First-principles data

- Pb2TiSnO6 (P4/mmm): LDA (remark: doubtful) electron effective mass 0.68 electron masses